First-principles data

| Crystal | Case | Theory | Remark | Length of the newly formed Si-Cl bond in the product [Å] |
|---|---|---|---|---|
| amorphous SiO$_{2}$ (4.1 F nm⁻²) | etch step (*O)2SiF2 + Cl(g) → (*O)SiClF2 + *O• (Cl• breaking the Si-O back bond, from the Si side; once the site has reacted with 1 HF), Si site, starting bonds (Å): F 1.56, F 1.57, O 1.60, O 1.60, cell 1.45 nm² | r2SCAN+rVV10 | one patch of a glass that a learned potential made; one site of one small amorphous model; the surface is metastable, as it has a lower form | 2.04 |